* Zn2Ge (Fm-3m, no. 225): PET-MAD-S 1.6 (machine-learned potential) (remark: without LO-TO splitting) top optical phonon 146 cm-1
* AlAsSnSe (P3m1, no. 156): rSCAN hole mass (harmonic mean over directions) 0.336 m_e
* CaGa2SiN4 (I-42m, no. 121): SevenNet-l3i5 (machine-learned potential) volume 12.1 Å³/atom
* AcCuTeO6 (P312, no. 149), +2.4% shear, axes [11-20] and [0001]: HSE06 net moment 0.22 μB/atom